Computed values

Q: What does r²SCAN+rVV10 give for Bi<sub>8</sub>Pt<sub>5</sub>I<sub>3</sub> (C2/m, No. 12)?
A: The theoretical density is 11.02 g cm⁻³, the ΔE vs. competing phases is 28 meV/atom, the cohesive energy per atom is 3.76 eV/atom and the DOS at the Fermi level is 0.24 per eV per atom.